Computed values

When the rhombohedral ordered Zr<sub>0.5</sub>Hf<sub>0.5</sub>C(10-10) surface [R-3m] (4.7 Å thin film) is calculated with PBEsol, the calculated band gap is 0.0 eV.
When the (110) surface of Sc3InAlN5 [I4mm] (4.5 Å film) is calculated with PBEsol, the electron affinity is 3.1 eV.
When a sheet of Zr2TeSe3 is calculated with HSE06, the calculated band gap is 0.3 eV.
When chalcopyrite As<sub>2</sub>GeZn is calculated with PBEsol, the elastic constant C44 is 52.28 GPa, the Poisson's ratio (Hill average) is 0.254, the longitudinal speed of sound in a polycrystal is 4.772 km/s, the transverse speed of sound in a polycrystal is 2.741 km/s and the elastic Debye temperature is 321.7 K. Measurements on As2GeZn (I-42d) find a transverse speed of sound of 2.73 km/s and a Debye temperature of 263 K (from elastic constants).
When the bcc Fe(111) surface [Im-3m] (7.2 Å thin film) is calculated with PBEsol, the surface energy is 3.2 J/m2. Measurements on Fe (Im-3m) find a mean surface energy of 2.1 J/m² (generally measured just below the melting point).
We ran PBEsol on Nb and found that its lattice constant a is 3.268 Å. Measurements on it find a = 3.301 Å (bcc, 293 K, hydrogen free).
When the B2 AlPd(110) surface [Pm-3m] (8.6 Å thin film) is calculated with PBEsol, the mean distance to the nearest neighbour is 2.573 Å, the distance between the film's outermost nuclei is 6.511 Å and the shortest distance between two atoms is 2.519 Å.
We ran PBEsol on the hexagonal CdS(10-10) surface [P6<sub>3</sub>mc] (7.3 Å thin film) and found that its electron affinity is 4.5 eV. As measured, CdS (wurtzite, P63mc) has an electron affinity of 4.73 eV.
When the (001) surface of diamond cubic Si [Fd-3m] (5.4 Å film, hydrogen-capped) is calculated with WC, the electron affinity is 3.5 eV.
When hexagonal NbSe<sub>4</sub>W [P-6m2] is calculated with vdW-DF2, the density of states within about 0.4 eV of the Fermi level is 0.418 states/eV per atom.
When tetragonal C<sub>2</sub>HfTa [P4/mmm] is calculated with PBE (remark: doubtful: it includes the strain energy of another functional's geometry), the formation energy is -0.8 eV/atom.
When Al on the Zn site (Al<sub>Zn</sub>) in tetragonal CuO<sub>2</sub>Zn [P-4m2] (1 out of 8) is calculated with PBE, the density of states within about 0.4 eV of the Fermi level is 0.566 states/eV per atom, the spin polarisation near the Fermi level is -55.76 %, the net spin moment of the cell is 6.812 μB and the largest spin moment on one atom is 0.520 μB.